First-principles data

Crystal & Space group & Case & Functional & Remark & Work function [eV] & observed \\
\hline
(001)-oriented AlO5Ti2 surface & No. 63 & 4.8 Å thin film & r2SCAN & - & 3.38 & - \\
Mg6AgAl & I4/mmm & (100) surface, 11.2 Å film & HSEsol & - & 3.72 & - \\
CrIr3 & Pm-3m & (311) surface, 4.6 Å film & r2SCAN & doubtful & 5.15 & - \\
(110)-oriented GaMnNiRu surface & No. 216 & 4.1 Å thin film & r2SCAN & - & 4.50 & - \\
Ti2Co3Ga & P-3m1 & (10-10) surface, 7.1 Å film & r2SCAN & doubtful & 4.10 & - \\
(10-10)-oriented Pd5Zn surface & No. 189 & 12.3 Å thin film & HSE06 & - & 4.64 & - \\
(11-20)-oriented GaNTi6 surface & No. 148 & 7.7 Å thin film & PBEsol & - & 3.71 & - \\
(110)-oriented Ag2CuMg surface & No. 225 & 6.7 Å thin film & HSE06 & doubtful: the k-mesh, or the interpolation on it, may be too coarse & 4.12 & - \\
(100)-oriented BH3Na surface & No. 2 & 14.3 Å thin film & LDA & doubtful: a missing or small moment may come from starting with too little spin, or none & 4.27 & - \\
(110)-oriented Al2Ru3Ta surface & No. 123 & 4.3 Å thin film & r2SCAN & - & 4.70 & - \\
(11-20)-oriented BaGa4Ir2Pd surface & No. 166 & 4.3 Å thin film & PBEsol & - & 3.59 & - \\
(11-20)-oriented Au2InSb surface & No. 166 & 10.4 Å thin film & PBEsol & doubtful: the cell's symmetry or starting geometry may have kept it from a lower structure & 4.55 & - \\
(001)-oriented Co4Ge4ScSn2 surface & No. 121 & 4.1 Å thin film & PBEsol & - & 4.89 & - \\
(10-10)-oriented CaGe3V surface & No. 194 & 10.6 Å thin film & HSE06 & - & 4.10 & - \\
Au2CaMg & - & (10-10) film, ca. 9 Å thick, in the ordered crystal's own setting, outermost Au sites occupied by Pd & r2SCAN & - & 3.20 & - \\
Ba2SrAg & R3m & (11-20) surface, 9.0 Å film & HISS & - & 2.43 & - \\
(100)-oriented AuBi2Ca surface & No. 129 & 11.7 Å thin film & r²SCAN+SOC & - & 3.86 & - \\
(11-20)-oriented AlLaSi2 surface & No. 164 & 6.2 Å thin film & rev-vdW-DF2 & - & 3.94 & - \\
(100)-oriented Hf4Se surface & No. 122 & 12.4 Å thin film & HSE06 & - & 3.12 & - \\
(11-20)-oriented BaNi2Si surface & No. 194 & 10.0 Å thin film & r2SCAN & - & 2.70 & - \\
(10-11)-oriented 2H-Ag surface & - & 10.9 Å thin film & PBEsol+D3(BJ) & - & 4.42 & Ag (Fm-3m): work function 4.52 eV \\
(001)-oriented Hf4N4Nb surface & No. 87 & 9.1 Å thin film & PBEsol & - & 2.98 & - \\
(100)-oriented GeSbV surface & No. 129 & 7.2 Å thin film & HSEsol & - & 4.29 & - \\
(100)-oriented HfSbTe surface & No. 71 & 9.6 Å thin film & r²SCAN+rVV10 & - & 4.34 & - \\
(10-10)-oriented Co3Zn surface & No. 166 & 4.3 Å thin film & PBEsol & - & 4.61 & - \\
(001)-oriented AsBiSr surface & No. 63 & 10.8 Å thin film & SG4 & - & 3.50 & - \\
CoAuSn4 & - & (10-10) film, about 8 Å thick ({211} on the underlying cubic axes), with In for the outermost Sn & HSE06 & doubtful: a label or description may not fit the structure that was computed & 4.27 & - \\
(10-10)-oriented GaIrV surface & No. 189 & 12.4 Å thin film & r²SCAN+rVV10 & - & 4.72 & - \\
Pt4S2Se3Te3 & - & Bi_Te (site 1 of 3) in a sheet, 1/6 substitution & rev-vdW-DF2 & doubtful & 4.49 & - \\
MoNi8 & I4/mmm & (100) surface, 3.7 Å film & HSE06 & doubtful & 4.46 & - \\
(101)-oriented GeTa2 surface & No. 140 & 4.0 Å thin film & HSE06 & - & 4.31 & - \\
Mg6Si2N & Fm-3m & (111) surface, 19.5 Å film & HSE06 & - & 3.98 & - \\